When a metal with a share of the trapped electrons at an O vacancy (charge 0) in amorphous phase of In-Ga-Zn-O with 3:1:2 cation stoichiometry is calculated with HSE06 ΔSCF on r2SCAN geometries (remark: not checked against measurements; a learned potential made the glass; some sites may ionize in a larger cell; some sites include a lasting rearrangement of the glass), the average In 3d binding energy shift of the 7 In atoms coordinated by 5 O, with respect to the In average in the defect-free film is -0.42 eV.

We ran ωB97X-D3(BJ) on the reactant complex of the gas-phase abstraction Ir(MeCp)(cod) + OH → Ir(cyclo[C(CH2)CHCHCHCH])(cod) + H2O (doublet; cod: 1,5-cyclooctadiene) and found that its r(C–H) of the scissile bond is 1.10 Å, its carbon-hydrogen bond order from Mayer analysis for the bond that the reaction breaks is 0.93, its distance between the O and H atoms that become bonded in the reaction is 2.37 Å and its O-H MBO (bond formed on reaction) is 0.03.

We ran PBE0-D3(BJ)//ωB97X-D3(BJ) on the LuO⁻ + Cl dissociation channel of electron attachment to an isolated LuOCl molecule (remark: not checked against measurements) and found that its thermochemical threshold at 0 K is 2.88 eV.

We ran RPBE-D3//r2SCAN+rVV10 on HfCp2Me2 adsorbed on amorphous SiO2 with 4.1 F per nm² (coverage 0.69 per nm², intact) (remark: not checked against measurements; one small patch, and a learned potential made the glass; the surface is metastable, as it has a lower form) and found that its energy of adsorption, negative when adsorption is favorable is -0.65 eV.

We ran r2SCAN ΔSCF on HSE06 geometries on a Si atom (bonded to 4 O at 1.61 to 1.63 Å; 4.9 Å from the defect's centre; 5.0 Å into the amorphous SiO2 from the interface) at a Si dangling bond (backed by three O) (charge 0; spin moment 1 μB; 4.3 Å into the amorphous SiO2 from the interface) in a stack of SiO2 on Si(110) (remark: atoms' shifts narrowly missed their lab check; one small model of the interface; the mean of any spin-split line; the frozen core made Si's shifts 12% too large in test molecules; includes this model's interface dipole) and found that its ΔEB(Si 2p) referenced to the mean EB inside the Si without the defect is 4.08 eV.

We ran r2SCAN on Li₃Al₂ (space group R-3m) (r2SCAN-relaxed structure) and found that its Fermi velocity averaged over the Fermi surface is 9.94 ×10⁵ m/s.

We ran RPBE ΔSCF on r2SCAN+rVV10 geometries on an N atom (bonded to 3 Si, and to Si of the surface) of intact adsorbed trisilylamine on pristine CoSi₂(111) terminated by a complete Si–Co–Si triple layer (adsorbed at a surface density of 0.91 × 10¹⁴ per cm²) (remark: not checked against measurements; at best metastable, as a reacted form is lower) and found that its shift in N 1s core ionisation energy (binding energy plus adsorbate-free surface work function) relative to nitrogen attached to 3 Si in SiH₃(NSi₂H₆) gas is -0.12 eV.

We ran r2SCAN+rVV10 on the band of the bend of OH bonded to Ge (4 modes per cell) on Ge(100)-2×1 saturated with one OH and one H per dimer (OH groups aligned on one side of the row) (cell area 1.3 nm²) (remark: not checked against measurements; this method's intensities are noisy on Si and Ge, and weak ones by twofold or more) and found that its IR intensity per cell with the field normal to the surface is 120 km/mol.

We ran ωB97M-V//ωB97X-D3(BJ) on the gas-phase dissociation IrCp(CO)(NH3) → IrCp(CO) + NH3 (remark: not checked against measurements; a ground state's spin is unsure) and found that its D_0 is 1.52 eV.

We ran r2SCAN+rVV10 on the etch step HBr(g) → Br (on 1 Al) + H (on 1 O) (HBr splitting its H-Br bond, starting over Al and O) on bare α-Al2O3(0001) (1.37 nm² cell) (remark: not checked against measurements; no saddle was found) and found that its Ea from the initial state of the path is 0.00 eV.

When an interstitial oxygen atom in YAl₃N₄ (space group Cm) (chemically ordered alloy) is calculated with DD-RSH-CAM (remark: a lower state may be missing; a further charge may be stable; this method missed its lab check), the highest thermodynamically stable charge state is 0.00 e and the lower limit of the stable charge states is -2 e.

When an O atom (bonded to 1 In, 1 Ga and 2 Zn; 3.50 Å from the defect) at an O vacancy holding one H (charge -1; as H on metal; the missing O was bonded to 1 In, 1 Ga and 1 Zn; nearest metals Ga at 1.4 Å, In at 1.7 Å, Zn at 2.2 Å, Zn at 3.3 Å and In at 3.5 Å) in a-InGaZnO₄ is calculated with LAK on r2SCAN geometries (remark: such values missed their lab check; a learned potential made the glass; metals trap two of the electrons, and in HSE06 such forms are almost never as stable as charge +1), the electric quadrupole coupling constant C_Q of the O-17 nucleus is 2.32 MHz.

We ran r2SCAN on Cuᵢ migration in rhombohedral perovskite lanthanum aluminium oxide (path: the lowest for long-range travel, charge +2) (remark: rough, as the host's stress is far from linear; the supercell may bias an open shell's anisotropy; depends on the cell's size; not checked against measurements) and found that its ∂Em/∂ε_biax in the (001) plane, tensile strain positive is -252 meV/%, its lower limit over orientations of the slope of hopping barrier versus tensile strain, uniaxial loading along [100] is -353 meV/% and its maximum strain derivative of the migration barrier over orientations, uniaxial stress along [100] (tensile strain positive) is 92 meV/%.

When chlorine loss from adsorbed SiCl₂F₂ (SiCl₂F₂* → SiClF₂* + Cl*) on the Si/Ti-terminated C54-TiSi₂(131) slab with bulk axes a < b < c is calculated with optB88-vdW//rev-vdW-DF2 (remark: the same calculation in rev-vdW-DF2 missed its lab check), the activation energy from the adsorbed reactant is 0.17 eV and the energy of the activated complex relative to the reactant in the gas phase is -0.61 eV.

We ran RPBE//rev-vdW-DF2 on CH₃C(CH)CHC(C)CH₂* dissociation to CH₃C(C)CHC(C)CH₂* + H* at the (10-15) surface of ruthenium (remark: not checked against measurements) and found that its ΔE_rxn (species adsorbed separately) is -0.65 eV.

We ran PBE0-D3(BJ)/SMD//B3LYP-D4 with 12 explicit outer waters on the aqueous complex-formation reaction Cu(H₂O)₄⁺ + C₂H₂N₃⁻ = Cu(C₂H₂N₃)(H₂O)₂⁰ + 2 H₂O (ligand, in any protonation state: 1,2,3-triazole) (remark: the same calculation in ωB97M-V/SMD missed its lab check; the method's mean absolute error on like measurements is 2.2 log units) and found that its base-10 logarithm of the binding constant K at 25 °C is 9.9.

We ran HSE06 on a missing O atom near the SiO₂-on-Si₃N₄ interface (distance to interface 2 = 5.2 Å, in a-SiO₂, Si coordination number 2) (remark: one site in one model; one charge is only metastable; this method missed its lab check; includes rebonding) and found that its energy of the vertical +1 → 0 charge transition level measured from the valence band edge of amorphous Si₃N₄ is 4.22 eV, its E_rel (q: +1 → 0, after the vertical transition) is 4.47 eV and its ΔQ (+1/0) is 10.7 amu^½ Å.

When the coherent twin boundary with (111) as the twin plane in gallium(III) antimonide (space group F-43m) (rotational twin, in-plane biaxial tension, ε = +2%) is calculated with HSE06 on r2SCAN geometries (remark: not checked against measurements), the fault energy per unit area is 26.0 mJ/m².

When the Al-terminated Al₃Ta(110) slab with S substituted at one Al site 1.1 Å below the surface (structural relaxation displaces sulfur from the site) is calculated with rev-vdW-DF2 (remark: this method missed its lab check on pure metals), the incorporation energy of S in place of Al (vs. gaseous H₂S less H₂ for S, crystalline Al for the removed atom) is 0.46 eV and the solute segregation energy (zero at the corresponding site 4.0 Å deep, negative where this site is more stable) is -0.74 eV.

We ran rev-vdW-DF2 on C₂H₅ adlayer on the Rh(111) surface (surface cell area 1.01 nm²) and found that its average formation energy per adsorbed species at 1.0 per square nanometre, relative to CH₄ and H₂ in the gas phase is 0.95 eV, its average formation energy per adsorbed species at 2.0 per square nanometre, relative to CH₄ and H₂ in the gas phase is 0.95 eV, its average formation energy per adsorbed species at 3.0 per square nanometre, relative to CH₄ and H₂ in the gas phase is 0.95 eV, its average formation energy per adsorbed species at 4.0 per square nanometre, relative to CH₄ and H₂ in the gas phase is 0.94 eV, its average formation energy per adsorbed species at 5.0 per square nanometre, relative to CH₄ and H₂ in the gas phase is 1.00 eV and its average formation energy per adsorbed species at 6.0 per square nanometre, relative to CH₄ and H₂ in the gas phase is 1.09 eV.

When indium-site iridium in cubic diindium trioxide (charge 0, on the In site with 6 O at 2.18 Å, atom: In with 6 O at 2.14 to 2.22 Å, 3.3 Å from the defect) is calculated with PBEsol ΔSCF on r2SCAN geometries (remark: such values missed their lab check, which had only other elements), the In 3d XPS chemical shift vs. the equivalent site in the defect-free crystal is -0.15 eV and the In 3d core-level shift with respect to the site-averaged pristine bulk value is -0.14 eV.

When an O atom (bonded to 2 In and 1 Zn; to 2 In, 1 Ga and 1 Zn without the defect; 2.18 Å from the defect) at an O vacancy holding one H (charge +1; as H on metal; the missing O was bonded to 2 In, 1 Ga and 1 Zn; nearest metals Ga at 1.9 Å, In at 2.4 Å, In at 2.5 Å, Zn at 2.6 Å and In at 3.4 Å) in amorphous phase of In-Ga-Zn-O with 3:1:1 cation stoichiometry is calculated with HSE06 on r2SCAN geometries (remark: such values missed their lab check; a learned potential made the glass), the electric quadrupole coupling constant C_Q of the O-17 nucleus is 4.43 MHz.

When a supported Ru_6 cluster on bare θ-TaN(0001), Ta-terminated (unreacted adsorbed state) is calculated with RPBE (remark: the same calculation in r2SCAN+rVV10 missed its lab check), the energy of the heaped or upright form less the flat-lying form is 3.23 eV.

We ran r2SCAN+rVV10 on r2SCAN geometries on one impact of a neutral 25 eV Ar atom on clean Si(100)-p(2×2) with buckled dimers (normally incident on a substrate at 0 K, aimed 0.1 Å off the outermost silicon atom, along a line 0.10 Å from top-layer silicon and 1.82 Å from silicon 1.4 Å beneath the top, when the projectile experiences its largest force) (remark: not checked against measurements; one trajectory, not a mean) and found that its potential energy V (zero for the slab at rest with the projectile far away) is 9.63 eV.